Simulation summary

MgBeTe2 (space group Pca21); r²SCAN+rVV10; density: 4.36 g/cm³; energy above competing phases: 38 meV/atom; cohesive energy: 3.38 eV/atom
TiAg2Al5 (space group I4/mmm); r2SCAN; volume: 16.0 Å³/atom
ZnBeGe2N4 (space group I-4); r2SCAN; volume: 10.2 Å³/atom
BiInSn6Te8 (space group Fm-3m); r2SCAN; density: 6.53 g/cm³; cohesive energy: 2.92 eV/atom; states at Fermi level: 0.002 per eV per atom
(010)-oriented K2SiO3 surface (space group Cmce); r2SCAN; ionization energy: 3.90 eV
(001)-oriented Li2(NH3)2Te surface (space group C2/m), atoms: as cut; r²SCAN+rVV10; semilocal ionisation energy: 2.95 eV; semilocal electron affinity: 0.32 eV
Lu3InN4 (space group P2/c); the study of doping limits (r²SCAN, against HSE06's band edges); p-type doping limit above the valence-band top: 0.19 eV; n-type doping limit below the conduction-band bottom: 0.00 eV; higher doping limit: 0.19 eV
NbMo3Co4Si4 (space group Cm); r2SCAN; density: 8.27 g/cm³; energy above competing phases: 20 meV/atom; cohesive energy: 5.55 eV/atom; states at Fermi level: 0.59 per eV per atom